Computed values

## hydrogen-passivated silicon (110) surface outside the reaction site, reaction BH3(g) → BH2* + H* (dissociative adsorption; BH2 goes to the Ge atom and H to the Si atom) at two bonded surface atoms (bare Si and bare Ge), 1.25 nm² slab cell
r2SCAN+rVV10 results
B-Ge distance at the transition state (a bond that the reaction forms): 2.05 Å
H-Si distance at the transition state (a bond that the reaction forms): 1.54 Å
B-H distance at the transition state (a bond that the reaction breaks): 1.80 Å
lower bound on the transition state's imaginary frequency: 386 cm-1

## H-covered Ge(111), reaction BCl3(g) + H* → BCl2* + HCl(g) (exchange with a surface group; the two bonds swap partners) at a surface Ge atom, 1.25 nm² cell
r2SCAN+rVV10 results
B-Ge distance at the transition state (a bond that the reaction forms): 2.26 Å
Cl-H distance at the transition state (a bond that the reaction forms): 1.61 Å
Ge-H distance at the transition state (a bond that the reaction breaks): 1.94 Å
B-Cl distance at the transition state (a bond that the reaction breaks): 2.38 Å
lower bound on the transition state's imaginary frequency: 639 cm-1